Crystal; System; Theory; Remark; Result
Ruddlesden-Popper Sr2ZrO4; (001) film at +2% biaxial strain, space group P42/ncm; LDA; not checked against measurements; "strain energy relative to the stress-free cell 58.5 meV per formula unit; mean in-plane stress (positive if tensile) 4.4 GPa"
amorphous SiO2 with a surface OH concentration of 4.1 per nm²; "reaction O-H* + O-MoOCl3* → (O)2MoOCl2* + HCl (later ligand exchange; following O-H* + MoOCl4 → O-MoOCl3* + HCl; the grafted Mo is bonded to one O and one OH of the surface), 1.45 nm² surface cell"; RPBE//r²SCAN+rVV10; "not checked against measurements; one patch of a glass that a learned potential made"; "reaction energy (to the separated products) 0.19 eV; reaction energy (to the adsorbed products, before desorption) 0.35 eV; desorption energy of the gaseous product -0.17 eV"
SF6 adsorbed on the Ir(111)(2×2)-O surface with O in fcc hollows at 1/4 ML; not dissociated, surface concentration 0.98E14 cm-2; r²SCAN+rVV10; not checked against measurements; adsorption energy (negative if bound) -0.36 eV
bare W(100); one impact of a neutral 8 eV He atom, incident along the normal, on a line that passes 1.18 Å from W at the top and 1.79 Å from W at the top, slab at 0 K, at the moment of the greatest force on the projectile; PBEsol on r²SCAN geometries; "not checked against measurements; one trajectory, not a mean"; potential energy (relative to the slab at rest and the projectile far away) 4.51 eV